{"formula": "body-centered cubic W(110)/m-LaVO4(011)", "xc": "r2SCAN+rVV10", "remark": "this method failed a lab check: work of separation", "ideal work of separation (W_sep) [J m-2]": 1.12}
{"formula": "tetragonal TiAlN2(001) [rock salt (100)]/orthorhombic Gd3GaO6(110)", "xc": "r2SCAN+rVV10", "remark": "this method failed a lab check: work of separation", "ideal work of separation (W_sep) [J m-2]": 1.56}